Calculated properties

- Rb2CeCl4F2 in C2/m: r²SCAN+rVV10 hole effective mass at 19° from [101] 1.3 m0, m*h,b 8.9 m0, hole effective mass at 19° from [10−1] 9.1 m0
- AcSbOSe2 in P4/nmm, tetragonal: r²SCAN+rVV10 m* of holes parallel to the (001) plane 0.037 m0, hole effective mass along c 35 m0
- AgBiOTe in P4/nmm, tetragonal: r2SCAN m* of holes parallel to the (001) plane 0.31 m0, hole effective mass along c 2.2 m0
- Rb2RaTa2O7 in I4/mmm: r2SCAN m* of holes parallel to the (001) plane 1.9 m0
- AlCl3 in R-3, rhombohedral: r²SCAN+rVV10 m* of holes parallel to the (001) plane 4.0 m0, hole effective mass along c 5.0 m0
- Ba2ZnAs2 in Cmc21, orthorhombic: r²SCAN+rVV10 hole mass along the a-axis 0.16 m0, m*h,b 0.84 m0, hole effective mass along c 1.0 m0
- RbTlFeCl4 in P-1: r²SCAN+U+rVV10 hole effective mass at 21° from [111] 44 m0
- NaTlSnF6 in P312, trigonal: r2SCAN m* of holes parallel to the (001) plane 1.9 m0, hole effective mass along c 1.5 m0
- GaSnBrCl4 in C2/m, monoclinic: r²SCAN+rVV10 m*h,b 0.75 m0, hole effective mass at 7 degrees from the crystallographic c direction 1.3 m0, m* of holes at 7° from the normal to (100) 3.6 m0
- LaAgZnAs2 in P3m1: r2SCAN m* of holes parallel to the (001) plane 0.24 m0, hole effective mass along c 0.65 m0
- CsTlPdCl4 in Pmmm, orthorhombic: r²SCAN+rVV10 m*h,b 1.6 m0, hole effective mass along c 4.2 m0, hole mass along the a-axis 4.3 m0
- LiPaNS in R-3m, rhombohedral: r2SCAN m* of holes parallel to the (001) plane 7.1 m0, hole effective mass along c 23 m0
- La3NiInS7 in P63, hexagonal: r2SCAN m* of holes parallel to the (001) plane 3.3 m0, hole effective mass along c 3.5 m0
- Cu2Ga2Se7Cl8 in C2/c, monoclinic: r²SCAN+rVV10 effective mass of holes at 16° to the a-axis 2.6 m0, m*h,b 7.7 m0, valence-band hole effective mass at an angle of 16° to the reciprocal axis c* 9.8 m0
- Cs3LuSb2O6 in P-3m1: r2SCAN m* of holes parallel to the (001) plane 1.0 m0, hole effective mass along c 1.5 m0
- KCu2InCl8 in P-1, triclinic: r²SCAN+rVV10 hole effective mass along [011] 2.1 m0, m* of holes at 8° from the normal to (100) 48 m0